Computed values

## anatase-type TiO2 with Ti-site co-doping by 1 Mg and 2 Sb per 16 formula units, most stable arrangement identified, C2 cell fully relaxed at 0 GPa
DFT (PBEsol) results
remark: not checked against measurements
softest optical mode frequency at Γ (48 atoms per cell, LO-TO splitting not included): 66 cm-1
maximum optical phonon frequency at Γ (48-atom cell, LO–TO splitting neglected): 840 cm-1

## perovskite BaZrO3 with 1 Al for Zr and 1 F for O in 8 formula units, lowest arrangement found, stress-free, space group P4
DFT (PBEsol) results
remark: not checked against measurements; its symmetry isn't settled
softest optical mode frequency at Γ (40 atoms per cell, LO-TO splitting not included): 2 cm-1
maximum optical phonon frequency at Γ (40-atom cell, LO–TO splitting neglected): 806 cm-1

## perovskite-type BaTiO3 in which lanthanum replaces 1 of the barium atoms and aluminum replaces 1 of the titanium atoms in 8 formula units, single quasirandom supercell with R3m symmetry at zero stress
DFT (PBEsol) results
remark: not checked against measurements
softest optical mode frequency at Γ (40 atoms per cell, LO-TO splitting not included): 78 cm-1
maximum optical phonon frequency at Γ (40-atom cell, LO–TO splitting neglected): 778 cm-1

## 16-formula-unit anatase TiO2 cell containing 1 substitutional Sc_Ti and 1 interstitial Li_i, lowest-energy configuration found, zero stress, space group Pmm2
DFT (PBEsol) results
remark: not checked against measurements
softest optical mode frequency at Γ (49 atoms per cell, LO-TO splitting not included): 50 cm-1
maximum optical phonon frequency at Γ (49-atom cell, LO–TO splitting neglected): 813 cm-1